DFT results

Zr6CuSi8S4 [Cmcm, orthorhombic] was studied in DFT-r2SCAN, where its bulk modulus B equals 136 GPa.
h-BN-type ZnO [P63/mmc, hexagonal] was studied in DFT (LDA), where its modulus of rigidity (G) equals 46 GPa and its E equals 126 GPa. Experimentally, ZnO (P63mc) has a Young's modulus of 123 GPa. Experimentally, ZnO (wurtzite, P63mc) has a shear modulus of 46 GPa (single crystal, average computed from measured stiffnesses).
YBiV2O8 [I-4m2, tetragonal] was studied in DFT-r2SCAN, where its modulus of rigidity (G) equals 45 GPa and its E equals 121 GPa.
PdHf7Ge16O48 [P2, monoclinic] was studied in DFT-r2SCAN, where its ρ equals 5.48 g cm⁻³, its decomposition energy (negative if stable) equals 87 meV per atom and its cohesive energy (E_coh) equals 5.68 eV per atom.